CuAl2 (copper dialuminide) (I4/mcm, no. 140), K_Al defect by RPBE on r2SCAN geometries (remark: not checked against measurements) → solution energy (against bulk K and bulk Al) 2.64 eV
gas-phase exchange SiH2(OCH3)2 + SiH4 = 2 SiH3OCH3 by ωB97X-D3(BJ) → transition-state entropy at 298 K and 1 bar (relative to the separated reactants, singlet path) -155.2 J/(mol K), zero-point contribution to the transition-state enthalpy (relative to the separated reactants, singlet path) 9.8 kJ/mol
HfO2 (hafnium dioxide) (Pca21, no. 29), F_O–Al_Hf complex, charge -1, spin 1/2, on the O site with 3 Hf at a mean 2.10 Å, about C1 symmetry, nucleus: F with 1 Al at 1.94 Å and 2 Hf at 2.40 to 2.47 Å, part of the defect, 2.47 Å from the atom with the most spin by PBEsol on HSE06 geometries (remark: this charge is never the stable one; the electron may be partly the host's own) → net spin on the atom (in its Voronoi cell) 0.059 electrons
α-cristobalite SiO2(101) with 4.9 single silanols per nm², band of the antisymmetric N-C stretch of CH3 bonded to N (3 modes per cell) at the reacting site after the step Mg-O-H* + Hf(NMe2)4 → Mg-O-Hf(NMe2)3* + HNMe2 (earlier: MgCp2 binds at O-H and loses Cp as CpH, then H2O replaces the grafted group's Cp with OH, releasing CpH), 1.6 nm² cell by GGA-PBEsol (remark: not checked against measurements; the product may have lower forms; rough, from few k-points) → infrared intensity (per cell, summed over both in-plane directions) 65 km/mol
reaction Al(C2H5)(EtCp)* → Al(EtCp)* + C2H5* on Al-terminated Ni2Al3(10-11) by harmonic transition-state theory on r2SCAN+rVV10//rev-vdW-DF2 (remark: the same calculation in rev-vdW-DF2 missed its lab check on barriers; an adsorbate's ring lies on the surface, and has nearly left its metal; the barrier may be too low, as DFT didn't follow the whole path; the barrier may be far too high, as the path may not begin at the reactant's lowest pose) → log10 of the forward rate constant in s⁻¹ (200 °C) 6.8, log10 of the forward rate constant in s⁻¹ (300 °C) 8.0, log10 of the forward rate constant in s⁻¹ (400 °C) 8.8
bare CoSi2(111), ending in a Si-Co-Si trilayer, ordered monolayer of the thiol C12H26S (R-SH → RS* + ½ H2, R = dodecyl), 4.1 molecules per nm², 2 per cell by BEEF-vdW on rev-vdW-DF2 geometries (remark: not checked against measurements) → reaction energy per molecule (from the uncoated surface and the gas, negative if favourable) -1.69 eV, work function of the uncoated surface 5.37 eV
Pd in the Σ5 (001) twist grain boundary of FCC Cu, substitutional at the most open Cu site, one solute per 0.64 nm² by r²SCAN (remark: this method missed its lab check) → segregation energy from a substitutional site in bulk Cu (negative if bound) -0.31 eV
non-crystalline In–Ga–Zn oxide with [In]:[Ga]:[Zn] = 1:2:1, O atom (bonded to 2 In and 2 Ga; 3.96 Å from the defect) at interstitial H (charge +1; as a hydroxyl; nearest metals Ga at 2.4 Å, Zn at 2.6 Å, Ga at 2.7 Å, Ga at 3.3 Å and In at 3.4 Å) by r²SCAN (remark: such values missed their lab check; a learned potential made the glass) → quadrupole coupling C_Q of ¹⁷O 2.87 MHz, field-gradient asymmetry η 0.47